Computed values

According to PBEsol+DMFT, a sheet of TiSn2S6 [P-31m] (1 layer) has a computed VBM–CBM gap of 0.64 eV. According to HSE, Ru3PtZn [C2/c] has a computed VBM–CBM gap of 0.00 eV.